DFT results

We ran PBEsol on HSE06 geometries on Y incorporated on the Zr sublattice (YZr) in zircon (ZrSiO4) (charge +1, spin 1, about C1 symmetry, nucleus: O with 1 Si at 1.66 Å and 2 Zr at 2.22 to 2.29 Å, 6.87 Å from the atom with the most spin) (remark: the sign means little, as η is near 1) and found that its ¹⁷O CQ is 3.26 MHz.

We ran PBEsol on HSE06 geometries on N on O's site next to Nb on Hf's site in monoclinic HfO2 (P21/c) (charge +1, spin 1/2, on the O site with 3 Hf at a mean 2.08 Å, about C1 symmetry, nucleus: Hf with 6 O at 2.04 to 2.24 Å and 1 N at 2.17 Å, 2.17 Å from the atom with the most spin) (remark: this charge is never the stable one) and found that its integrated spin magnetization in the atom's Voronoi volume is 0.003 electrons.

We ran rev-vdW-DF2 on the band of the O-H stretch of OH bonded to La (one mode per cell) at the reacting site after the step La-O-H* + HfCl4 → La-O-HfCl3* + HCl (earlier: LaCp3 binds at O-H and loses Cp as CpH, then H2O replaces the grafted group's Cp with OH, releasing CpH (twice)) on α-cristobalite SiO2(101) slab bearing 4.9 single silanols (≡Si-OH) per square nanometer of surface (1.6 nm² cell) (remark: not checked against measurements; the product may have lower forms) and found that its infrared intensity I⊥ (per cell, field perpendicular to the surface plane) is 29 km/mol.

When tin-doped HfO2, antipolar orthorhombic phase (Pbca), dopant concentration 6.25% of cation sites (clamped to the polar phase's (111) plane at 0% biaxial strain, in its own lowest orientation, one quasi-random Hf30Sn2O64 cell) is calculated with HSE06 on r2SCAN+rVV10 geometries (remark: not checked against measurements), the theoretical band gap (counting any defect levels) is 5.62 eV.

We ran HSE06 hybrid DFT on an O vacancy near the interface of SiO2 on polar Al0.25Ga0.75N surfaces (1.8 Å into the amorphous SiO2 from interface 2, the N face, (000-1), of Al0.25Ga0.75N against SiO2, at a site bonded to 1 Ga + 1 Si) (remark: one site in one model; the defect moves or rebonds away from this site; not converged with the cell's size; this method missed its lab check; includes rebonding) and found that its configuration-coordinate difference ΔQ between the +2 and 0 charge states is 18.0 amu^½ Å.

When Ga on Zr's site next to Si on Zr's site in monoclinic ZrO2 (P21/c) (in its lowest form at each charge) is calculated with DD-r2SCAN (remark: not checked against measurements), the P_min (q = -1, EF at VBM), lowest principal value of the elastic dipole tensor Pij (P > 0 for expansion) is -16.9 eV, the middle of the three eigenvalues of the elastic dipole P, charge state q = -1, Fermi level pinned at the VBM, P > 0 for expansion is -4.5 eV and the largest principal elastic dipole component, q = -1, Fermi level referenced to and set at the VBM (positive sign for lattice dilation) is 7.5 eV.

We ran HSE06 hybrid DFT on the Au interstitial (Au_i) in gamma-InSe (R3m, no. 160) (remark: a lower state may be missing; this method missed its lab check) and found that its highest stable charge state is 1 e.

We ran PBEsol on HSE06 geometries on the P–P complex (PGe–PSi) in zinc blende SiGe (F-43m, no. 216) (an ordered alloy, charge +1, spin 1/2, about C3v symmetry, nucleus: Ge with 4 Si at 2.40 Å, 6.19 Å from the atom with the most spin, mean of 3 alike) and found that its integrated spin magnetization in the atom's Voronoi volume is 0.018 electrons.

We ran r2SCAN ΔSCF on r2SCAN+rVV10 geometries on a surface O atom (bonded to 3 Al, and to Ta of the adsorbate; 0.2 Å above the adsorbate-free surface's top heavy atom) beside intact adsorbed Ta(NtBu)(NEt2)3 on clean α-Al2O3(0001) (coverage 0.73 per nm²) (remark: its lab check passed, but had no case like this; partly dissociated, with a bond stretched by over 18%) and found that its O 1s BE (vs. E_vac of the adsorbate-free surface, one-point calibration to experiment) is 535.72 eV, its binding energy offset of the oxygen 1s photoemission peak from the substrate's own peak is 0.38 eV, its O 1s BE shift from the substrate line (initial-state part only) is 0.77 eV and its final-state contribution to the O 1s core-level shift relative to the substrate peak is -0.39 eV.

When a Ga atom (bonded to 4 O; 3.63 Å from the defect) at an O vacancy holding one H (charge -1; as H on metal; the missing O was bonded to 3 Ga; nearest metals Ga at 1.5 Å, Ga at 1.8 Å, Ga at 2.2 Å, Ga at 3.3 Å and Ga at 3.4 Å) in non-crystalline Ga2O3 is calculated with r2SCAN meta-GGA (remark: not checked against measurements; a learned potential made the glass; metals trap two of the electrons; without the cell's charged background, about 0.2 eV higher per unit of positive charge; with the core hole its sign may differ), the initial-state contribution to the Ga 1s binding energy shift from the average over Ga atoms in the defect-free film is 0.29 eV and the ΔEB(Ga 1s, initial state) with respect to the same site in the defect-free cell is -0.12 eV.

When SiH2Cl2* → SiHCl2* + H* over RuSi(110) in the CsCl structure type, Ru/Si-terminated, carrying 3.1 PF3/nm² (0.97 nm² cell) is calculated with harmonic transition-state theory on rev-vdW-DF2 (remark: this method missed its lab check on clean surfaces' barriers; it may split as it lands), the log10 of the forward rate constant in s⁻¹ at 200 °C is 11.3, the log10 of the forward rate constant in s⁻¹ at 300 °C is 11.6 and the log10 of the forward rate constant in s⁻¹ at 400 °C is 11.9.

We ran r2SCAN meta-GGA on 3C-SiC (F-43m) with Pb on 6.25% of the C sites (3.0×10²¹ cm⁻³) (periodic array of neutral dopants, at the undoped r2SCAN lattice, no spin-orbit coupling) (remark: not checked against measurements; the doped cell is a semimetal; the conduction band edge is ill-defined) and found that its doping-induced shift of the lowest level of the split conduction band edge is -0.887 eV, its CB-edge spectral weight in the lowest split level is 29 %, its energy of the second-lowest split conduction-band-edge level in the doped crystal relative to the undoped edge is 0.280 eV and its spectral weight carried by the second-lowest level arising from the conduction-band-edge splitting is 62 %.

We ran r2SCAN with semicore states on an O atom (bonded to 2 In, 1 Ga and 1 Zn at 1.86 to 2.38 Å) in amorphous In-Ga-Zn oxide (In:Ga:Zn = 1:2:1) (defect-free, quenched sample 6) (remark: such values missed their lab check; a learned potential made the glass) and found that its ¹⁷O quadrupolar coupling constant C_Q is -3.56 MHz.

We ran ωB97M-V/SMD//B3LYP-D4 on the aqueous cleavage of the Ge-O bond of GeH(SiH3)2-OH (a cluster model of SiGe) by H2O2 (keeping its O-O bond) (3 further explicit waters, etchant at 1 mol/L, direct path with no adduct) (remark: this method missed its lab check) and found that its ΔG of the reactant complex vs. separated reactants (25 °C) is 24.8 kJ/mol, its Gibbs energy of activation Δ‡G at 25 °C referenced to the separated reactants (Ge–O bond making and breaking, 4 hydrogen transfers) is 87.7 kJ/mol and its Gibbs free energy of the product complex relative to the separated reactants at 25 °C is 19.4 kJ/mol.

We ran ωB97X-D3(BJ) on the transition state of the gas-phase reaction Hf(CH3O)(MeCp)2(CH3) + HOSiH2OSiH2OH → Hf(OSiH2OSiH2OH)(CH3O)(MeCp)2 + CH4 (singlet path; path: direct proton transfer from the second OH; second reactant: a molecular model of a pair of neighbouring silanols; surface modeled: silica) and found that its length of the forming Hf–O bond is 4.07 angstrom, its Mayer bond index for the forming Hf-O bond is 0.03, its length of the forming H–C bond is 1.56 angstrom, its Mayer bond index for the forming H-C bond is 0.27, its length of the forming H–O bond is 2.84 angstrom and its Mayer bond index for the forming H-O bond is 0.00.

When the reaction O-SnBr3* + H2O → O-SnBr2(OH)* + HBr (co-reactant's ligand exchange; following O-H* + SnBr4 → O-SnBr3* + HBr; the grafted Sn is bonded to one O and one OH of the surface) on hydroxylated bixbyite In2O3(111), with 3.4 bridging OH per nm² (1.78 nm² cell) is calculated with transition-state theory on ωB97M-V//r2SCAN+rVV10 (remark: r2SCAN+rVV10 missed its lab check on barriers; a higher saddle may lie on the way; a lower path may exist; the barrier may be largely the molecule's release from another site; the products lie above the transition state), the base-10 logarithm of the per-site rate (s⁻¹, per free site) of barrier crossing from the gas at 1 Torr and 200 °C is -1.3, the base-10 logarithm of the per-site rate (s⁻¹, per free site) of barrier crossing from the gas at 1 Torr and 300 °C is -0.5, the base-10 logarithm of the per-site rate (s⁻¹, per free site) of barrier crossing from the gas at 1 Torr and 400 °C is 0.1, the log10 k_ads→TS (k in s⁻¹) at 100 °C is -4.9, the log10 k_ads→TS (k in s⁻¹) at 200 °C is -0.9 and the log10 k_ads→TS (k in s⁻¹) at 300 °C is 1.7.

When a Si₂Ge≡Si• centre near the interface of SiO2 on Si0.5Ge0.5(001) pseudomorphically strained to Si (0.8 Å into the Si0.5Ge0.5 from interface 2, total charge 0, reaction: Si• + HCl → Si-Cl + H) is calculated with r2SCAN + transition-state theory with a kT/h prefactor (remark: one path at one site in one model; a route with other bond changes is lower; the released atom ends up bonded, not free; more than one step, with one saddle converged; not checked against measurements), the lg(kf/s⁻¹), ZPE-corrected, at 125 °C is 9.2, the lg(kf/s⁻¹), ZPE-corrected, at 400 °C is 10.9, the base-10 logarithm of the reverse rate constant (s⁻¹) including zero-point energy at 125 °C is -3.5 and the base-10 logarithm of the reverse rate constant (s⁻¹) including zero-point energy at 400 °C is 3.4.

We ran r2SCAN meta-GGA on Au incorporated on the Ga sublattice (AuGa) in luzonite-type Ga3AlAs4 (an ordered alloy) and found that its minimum Au–As interatomic distance in charge state -1 is 2.51 angstrom, its off-center displacement of Au (charge state -1) is 0.01 angstrom, its minimum Au–As interatomic distance in charge state -2 is 2.50 angstrom and its off-center displacement of Au (charge state -2) is 0.02 angstrom.

When a short-circuited TiN(111)/ZrO2(001)/TiN(111) capacitor with a polar Pca2_1 film and Ti-terminated electrodes (8 cation planes thick, rock-salt TiN strained to fit the film, abrupt single-domain model, polarization counted from cubic fluorite, with 1/2 O added and 1/2 H added for each outermost cation at its top interface, polarized away from the top interface) is calculated with r2SCAN+rVV10 (remark: not checked against measurements; includes any change in the interface's reconstruction), the ΔE (stoichiometric to hydroxylated interface, O2 and H2 references, 0 K, uncorrected) is -5.96 eV per OH added.

When the reaction Ru(Me-amd)2(CO)2* → Ru(Me-amd)2(CO)* + CO* on Ru(0001) precovered with 5.0 O per nm² (1.59 nm² cell, Me-amd: N,N'-dimethylacetamidinate) is calculated with optB88-vdW//rev-vdW-DF2 (remark: the same calculation in rev-vdW-DF2 missed its lab check on clean surfaces' barriers), the forward barrier Ea,fwd, referenced to the adsorbed reactant is 0.48 eV and the transition-state level on the energy profile, with the gas-phase reactant as zero is -3.28 eV.

We ran r2SCAN-D4/SMD//B3LYP-D4 with 12 explicit outer waters on the conversion of aqueous [Fe(CN)2(H2O)4]⁺ and CN⁻ into dissolved [Fe(CN)3(H2O)3] plus H2O (ligand, in any protonation state: cyanide) (remark: the same calculation in ωB97M-V/SMD missed its lab check; the method's mean absolute error on like measurements is 2.9 log units) and found that its lg K for complex formation at 25 °C is 12.5.

When anatase TiO2 with 1 Nd for Ti and 1 interstitial H in 16 formula units (lowest arrangement found, stress-free, space group Pm, the ideal anatase cell's axes a ≤ b, single domain at 0 K and fixed strain) is calculated with r2SCAN+rVV10 with PBEsol's Born charges and ε∞ (remark: this method missed its lab check), the dielectric constant along b between fields of ±1 MV/cm is 50.7, the induced polarization ΔP along b at E = 1 MV/cm is 4.40 μC cm⁻² and the energy storage density at 1 MV/cm along b is 2.18 J/cm³.

When 4H-SiC (P63mc) doped with selenium to 1.3×10²¹ cm⁻³ (2.78% of the silicon sites) (periodic array of neutral dopants, site beside 4 C (quasi-cubic), at the undoped r2SCAN lattice, lowest competing form, moved to the site beside 4 C (hexagonal), site symmetry 3m) is calculated with r2SCAN meta-GGA (remark: not checked against measurements), the energy referenced to the most stable defect geometry with local symmetry 3m is 0.20 eV, the mean radius R1 of the first coordination shell of Se is 2.106 angstrom, the shortest distance from Se to an atom in its first coordination shell is 2.057 angstrom, the maximum nearest-neighbor (NN) distance d_max of Se is 2.251 angstrom and the distance of Se from the ideal lattice position is 0.03 angstrom.

When C on Si's site next to Mg on Si's site in 4H-SiC (P63mc) (4H polytype, charge +1, spin 3/2, on the hexagonal site of Si and the quasi-cubic site of Si, about Cs symmetry, nucleus: Si with 4 C at 1.87 to 1.88 Å, 1.87 Å from the atom with the most spin) is calculated with r2SCAN on HSE06 geometries, the integrated spin magnetization in the atom's Voronoi volume is 0.004 electrons.

When randomly placed Nb atoms on Al sites in NiAl (Pm-3m, no. 221) (6.1 per 100 lattice sites, or 12% of the Al sites, begun with parallel moments) is calculated with DFT (PBEsol), the average local moment magnitude is 0.00 Bohr magnetons and the max. abs. site magnetic moment is 0.05 Bohr magnetons.

We ran harmonic transition-state theory on rev-vdW-DF2 on the elementary step cyclo[C(CH3)(SiH3)CHCHCHCH]* → (MeCp)* + SiH3* on Si-terminated (021) ZrSi2 in the c < a < b axis convention (remark: this method missed its lab check on barriers) and found that its log10 of the forward rate constant in s⁻¹ at 200 °C is 7.6, its log10 of the forward rate constant in s⁻¹ at 300 °C is 8.6, its log10 of the forward rate constant in s⁻¹ at 400 °C is 9.3, its 300 °C reverse rate constant per site at unit coverages, log10(k/s⁻¹) is -2.0 and its log10 of the reaction probability per incident gas molecule at 300 °C is -0.1.

When a (V_O + 2F) defect near the interface of Si4O5N2 with the Si(001) substrate (0.3 Å into the amorphous Si4O5N2 from interface 1) is calculated with r2SCAN meta-GGA (remark: one site in one model; one charge is only metastable; its depth differs with its charge; the same calculation in HSE06 missed its lab check), the Fermi energy relative to the Si VBM at which charge states +1 and 0 are equally stable is -1.29 eV.

We ran PBEsol on r2SCAN geometries on Cd migration by the vacancy mechanism in Pd2Si (P-62m) (on Pd's site, paired with a vacancy of Pd) (remark: not checked against measurements; activation energies built on it missed their lab check) and found that its migration energy in the (001) plane is 1.40 eV, its upper bound on the barrier to 3D long-range migration, Em is 1.60 eV and its highest transition-state energy among the impurity hops, referenced to the ground-state impurity–vacancy complex is 0.33 eV.

When the etch step HF(g) → F (on 1 Ta) + H (on 1 C) (HF breaking its H-F bond) on clean TaC(100) (1.29 nm² cell) is calculated with r2SCAN+rVV10, the F-H separation at the saddle point (bond broken in the reaction) is 1.12 angstrom and the lower bound on the imaginary frequency of the transition state is 725 cm-1.

When a Zn atom (bonded to 4 O; 3.81 Å from the defect) at an O vacancy (charge 0; the missing O was bonded to 1 Ga and 3 Zn; nearest metals Zn at 1.4 Å, Ga at 1.7 Å, Zn at 1.9 Å, Zn at 2.4 Å and Zn at 3.4 Å) in amorphous Ga-Zn oxide (Ga:Zn = 1:2) is calculated with LAK on r2SCAN geometries (remark: such values missed their lab check; a learned potential made the glass), the ⁶⁷Zn C_Q is -11.6 MHz.

When an added Sb atom in a-Ni60Nb40 (relaxed from the largest voids, mean over sites) is calculated with r2SCAN meta-GGA (remark: a learned potential made the glass), the q_Bader(Sb) at the energy minimum is -0.42 e, the VB(Sb), relaxed site is 19.2 Å³, the magnetic moment of Sb at rest is 0 Bohr magnetons and the equilibrium distance between Sb and the closest atom is 2.47 angstrom.

We ran ωB97X-D3(BJ) on the gas-phase adduct of Sc(CH3O)2Br with CH3OH preceding protonolysis to Sc(CH3O)3 and HBr (singlet) and found that its H–Br distance (bond formed in the reaction) is 2.77 angstrom and its Mayer bond order of the H–Br bond formed in the reaction is 0.04.